- hexagonal Ni2Co3In3 in #189: r2SCAN magnetic moment 0.7 μB/atom